Simulation summary

Cd3Hg3S5Se in P3m1, Ga dopant on a Hg site (site 2 of 3), substituted fraction x = 1/9 by SevenNet-0 (machine-learned potential) => energy of substitution -1.34 eV